Calculated properties

Al2Ga2Ca in I4/mmm, No. 139
functional: DFT (r2SCAN)
modulus of rigidity: 35 GPa
Young's modulus E: 88 GPa

beta-yttrium sulfofluoride
functional: hybrid DFT (HSE06)
calculated band-gap energy: 3.6 eV

Dy2TeS2 in Immm, No. 71
functional: DFT (r2SCAN)
lattice thermal conductivity κa at room temperature from r2SCAN BTE calculations: 5.71 W/m-K
component of the lattice thermal conductivity tensor along b at room temperature (DFT-r2SCAN, BTE): 4.98 W/m-K
lattice thermal conductivity along the c axis at room temperature (BTE, r2SCAN): 2.88 W/m-K
phonon MFP at 50% of cumulative κL at room temperature from the Boltzmann transport equation with r2SCAN: 22.5 nm
Tr(κL)/3 of the isotopically pure material at room temperature (BTE, r2SCAN functional): 4.57 W/m-K
4ph share of heat-carrying phonon scattering at room temperature in r2SCAN: 22.7 %

NiRu3Ga4 in Im-3m
functional: r²SCAN+rVV10
net magnetic moment μ: 0.0 μ_B/atom

RuTiSi(121) surface in Ima2, No. 46
functional: DFT (r2SCAN)
surface formation energy: 2.5 J/m2

zinc chromite (ZnCr2O4) in Fd-3m, No. 227
functional: DFT (r2SCAN)
modulus of rigidity: 76 GPa
Young's modulus E: 203 GPa

HgAg2GeS4 in I-42m, No. 121
functional: DFT (r2SCAN)
Allen–Dynes log-average phonon frequency (0.1 holes/atom, r2SCAN): 8.4 meV

thortveitite-type In2Ge2O7 in C2/m
functional: r²SCANh
calculated min. direct gap: 3.72 eV
mass density: 5.72 g/cm^3
energy relative to the most stable decomposition products: -9 meV/atom
observed: band gap = 4.43 eV

ZnBaAsF in P4/nmm, No. 129, temperature: 300, grain: 23
functional: Boltzmann equation in r²SCAN
average lattice thermal conductivity at room temperature from the Boltzmann transport equation with r2SCAN: 4.13 W/m-K
lattice contribution to the thermal conductivity along the least conducting axis at room temperature, calculated by solving the BTE with the r²SCAN functional: 3.17 W/m-K
max/min LTC anisotropy at room temperature (DFT-r2SCAN + BTE): 1.45
mean phonon Γ/ω at room temperature (r2SCAN BTE): 2.28 %
direction-averaged κL (r2SCAN, phonon BTE, 300 K, grain size 23 nm): 2.06 W/m-K

BiRhNa in Pnma, No. 62
functional: r²SCAN+rVV10
E_form: -0.2 eV atom⁻¹

plumbous oxide (PbO) in Cmcm, No. 63
functional: HSE06, on the structure from r²SCAN+rVV10
HSE06 electronic dielectric constant: 6.31

LaCrO4 in P21/c
functional: r²SCAN+U
modulus of rigidity: 44 GPa
Young's modulus E: 115 GPa